Computed values

Formula, Space group, System, Theory, Result
BeMg2AsCl3, "P-3m1, #164", -, hybrid DFT (HSE06), calculated band gap E_g 1.9 eV
Mn2AsTe, "P-6m2, #187", -, DFT (r2SCAN), largest local moment 4.04 μB; saturation magnetic polarisation J_s 0.00 T; absolute value of the spin polarization at E_F 0.00 %; ferromagnetic stabilization energy relative to the lowest competing magnetic order -20 meV per magnetic atom
B-Nb2O5, -, (11-1) facet, r²SCAN+rVV10, surface formation energy 1.1 J m⁻²
ordered NiGa0.5Al0.5, "P-6m2, #187", -, DFT (r2SCAN), modulus of elasticity in shear 86 GPa; Young's modulus 216 GPa
MoB6O12, "R-3, #148", -, r²SCAN+rVV10, mass per unit volume 2.48 g cm⁻³; decomposition energy (negative if stable) 103 meV atom⁻¹; cohesive energy 6.48 eV atom⁻¹
MgLi2O2, "Ibca, #73", (011) facet, DFT (r2SCAN), surface formation energy 1.2 J m⁻²
Al3Ca, "R-3m, #166", (01-15) facet, DFT (r2SCAN), surface formation energy 0.9 J m⁻²
kagome SnCo, -, (20-21) facet, DFT (r2SCAN), work function Φ 4.4 eV